First-principles data

[AFQMC on the volume (with the RPA's size correction)] cubic antiperovskite Li3OCl: AFQMC bulk modulus = 61.2 GPa, AFQMC equilibrium volume = 11.38 Å³/atom, relative AFQMC correction to the equilibrium volume = -0.3 %
[r²SCAN] AlCr3C2 (#194): cell volume per atom = 10.9 Å³/atom